DFT results

Crystal & Space group & System & experiment & Functional & Remark & Result \\
\hline
Ga2AlBN4 & Pm & - & - & LDA & doubtful & harmonic average of the effective mass of holes over crystal directions 0.565 m_0 \\
SbI3Cl8 & P-1 & +1% uniaxial strain along [100], other dimensions held & - & PBE+D3(BJ) & doubtful & harmonic average of the effective mass of holes over crystal directions 3.224 m_0 \\
cadmium metaarsenate & P-31m & - & - & PBE+D3(BJ) & doubtful & harmonic average of the effective mass of holes over crystal directions 2.690 m_0 \\
α-Si3N4 & P31c & -1.5% biaxial strain in the (11-20) plane & - & PBEsol & doubtful & harmonic average of the effective mass of holes over crystal directions 1.317 m_0 \\
Zn8S5Se3 & P3m1 & - & - & GLLB-SC & - & harmonic average of the effective mass of holes over crystal directions 0.459 m_0 \\
GaAlO3 & R-3 & +2.4% uniaxial strain along [0001] & - & PBE & doubtful & harmonic average of the effective mass of holes over crystal directions 1.644 m_0 \\
Cd3S2Se & P3m1 & biaxial ε_∥ = -2%, (10-10) plane & - & PBEsol & - & harmonic average of the effective mass of holes over crystal directions 0.277 m_0; E_strained − E_unstrained 5.217 meV/atom; mean in-plane stress σ_∥ (positive = tensile) -1.530 GPa \\
aluminum antimonide & - & biaxial ε_∥ = -1.2%, (111) plane & unstrained AlSb (F-43m): hole mass 0.4 m_e (mean value) & PBE+D3(BJ) & - & harmonic average of the effective mass of holes over crystal directions 0.188 m_0; E_strained − E_unstrained 3.192 meV/atom; mean in-plane stress σ_∥ (positive = tensile) -1.482 GPa \\